potassium cadmium trichloride (Pnma); r2SCAN+rVV10; u_rms(K) along a at 298 K: 0.173 angstrom; K rms displacement from equilibrium along b, ⟨u_b²⟩^(1/2), at 298 K: 0.142 angstrom; square root of the c-axis mean-square displacement (MSD) of K at 298 K: 0.154 angstrom; u_rms(Cd) along a at 298 K: 0.146 angstrom; Cd rms displacement from equilibrium along b, ⟨u_b²⟩^(1/2), at 298 K: 0.117 angstrom; square root of the c-axis mean-square displacement (MSD) of Cd at 298 K: 0.133 angstrom
Bi2O6Zn (P-31m); r2SCAN; square root of the c-axis mean-square displacement (MSD) of Bi at 298 K: 0.089 angstrom; root mean square atomic displacement (Bi, ⊥ c, 298 K): 0.066 angstrom; square root of the c-axis mean-square displacement (MSD) of Zn at 298 K: 0.103 angstrom; root mean square atomic displacement (Zn, ⊥ c, 298 K): 0.096 angstrom; square root of the c-axis mean-square displacement (MSD) of O at 298 K: 0.089 angstrom; root mean square atomic displacement (O, ⊥ c, 298 K): 0.086 angstrom
Ag5Sr (P6/mmm); r2SCAN; square root of the c-axis mean-square displacement (MSD) of Sr at 298 K: 0.155 angstrom; root mean square atomic displacement (Sr, ⊥ c, 298 K): 0.119 angstrom; square root of the c-axis mean-square displacement (MSD) of Ag at 298 K: 0.098 angstrom; root mean square atomic displacement (Ag, ⊥ c, 298 K): 0.120 angstrom
BaIn2Nd2O7 (P42/mnm); r2SCAN; square root of the c-axis mean-square displacement (MSD) of Ba at 298 K: 0.087 angstrom; root mean square atomic displacement (Ba, ⊥ c, 298 K): 0.097 angstrom; square root of the c-axis mean-square displacement (MSD) of Nd at 298 K: 0.065 angstrom; root mean square atomic displacement (Nd, ⊥ c, 298 K): 0.070 angstrom; square root of the c-axis mean-square displacement (MSD) of In at 298 K: 0.071 angstrom; root mean square atomic displacement (In, ⊥ c, 298 K): 0.059 angstrom
BaAg5 (P6/mmm); r2SCAN; square root of the c-axis mean-square displacement (MSD) of Ba at 298 K: 0.146 angstrom; root mean square atomic displacement (Ba, ⊥ c, 298 K): 0.118 angstrom; square root of the c-axis mean-square displacement (MSD) of Ag at 298 K: 0.102 angstrom; root mean square atomic displacement (Ag, ⊥ c, 298 K): 0.124 angstrom
hexagonal lithium iodide; r2SCAN+rVV10; square root of the c-axis mean-square displacement (MSD) of Li at 298 K: 0.218 angstrom; root mean square atomic displacement (Li, ⊥ c, 298 K): 0.213 angstrom; square root of the c-axis mean-square displacement (MSD) of I at 298 K: 0.191 angstrom; root mean square atomic displacement (I, ⊥ c, 298 K): 0.191 angstrom
O6PdTeTi (P-31c); r2SCAN; square root of the c-axis mean-square displacement (MSD) of Pd at 298 K: 0.069 angstrom; root mean square atomic displacement (Pd, ⊥ c, 298 K): 0.069 angstrom; square root of the c-axis mean-square displacement (MSD) of Ti at 298 K: 0.094 angstrom; root mean square atomic displacement (Ti, ⊥ c, 298 K): 0.064 angstrom; square root of the c-axis mean-square displacement (MSD) of Te at 298 K: 0.068 angstrom; root mean square atomic displacement (Te, ⊥ c, 298 K): 0.058 angstrom
KNdS4Si (P21); r2SCAN+rVV10; u_rms(K) along a at 298 K: 0.172 angstrom; K rms displacement from equilibrium along b, ⟨u_b²⟩^(1/2), at 298 K: 0.171 angstrom; square root of the c-axis mean-square displacement (MSD) of K at 298 K: 0.126 angstrom; u_rms(Nd) along a at 298 K: 0.098 angstrom; Nd rms displacement from equilibrium along b, ⟨u_b²⟩^(1/2), at 298 K: 0.112 angstrom; square root of the c-axis mean-square displacement (MSD) of Nd at 298 K: 0.107 angstrom